Computed values

RaAu2F8 (space group I-4, No. 82) was studied in r²SCAN, where its nearest neighbours (Au–F) equals 1.92 Å and its nearest neighbours (Ra–F) equals 2.67 Å.
Within r²SCAN, Li2NdDyO2Se2 (space group P4mm, No. 99) is found to have a nearest neighbours (Dy–O) of 2.24 Å, a nearest neighbours (Nd–O) of 2.33 Å and a nearest neighbours (Li–Se) of 2.52 Å.
Ca2MgSbO6 (space group P21/c, No. 14) was studied in r²SCAN, where its nearest neighbours (Sb–O) equals 1.97 Å, its nearest neighbours (Mg–O) equals 2.06 Å and its nearest neighbours (Ca–O) equals 2.35 Å.
NbMn2Ga5 (space group I4/mmm, No. 139) was studied in r²SCAN, where its nearest neighbours (Mn–Ga) equals 2.59 Å and its nearest neighbours (Nb–Ga) equals 2.73 Å.